We ran vdW-DF3-opt1 on fluorite-type strontium chloride in Fm-3m and found that its total energy with respect to the P63/mmc structure is -133.8 meV per atom.

When D03 Mn3Ga in Fm-3m is calculated with GGA-PBEsol (remark: not the ground state), the total energy with respect to the P63/mmc structure is -1.32 meV per atom and the νH is 0.330.

When Mo2GaC in C2/m is calculated with HSE (remark: doubtful: it includes the strain energy of another functional's geometry), the total energy with respect to the P63/mmc structure is 44.32 meV per atom.

When Re2GaC in P-6m2 is calculated with HSE (remark: doubtful: it includes the strain energy of another functional's geometry), the total energy with respect to the P63/mmc structure is -181.3 meV per atom.